Computed values

We ran DFT-PBEsol on fcc indium metal and found that its density is 7.445 g/cm³, its mean distance to the nearest neighbour is 3.309 Å, its lattice constant a is 4.679 Å and its mean distance from the In site to its 12 nearest neighbours is 3.309 Å. In the lab, In (face-centred tetragonal, I4/mmm) shows a density of 7.3 g/cm³ (293 K).
We ran DFT-PBEsol on AuIn<sub>3</sub> (space group Fm-3m) and found that its density is 9.868 g/cm³, its mean distance to the nearest neighbour is 3.093 Å, its lattice constant a is 7.143 Å and its mean distance from the Au site to its 8 nearest neighbours is 3.093 Å.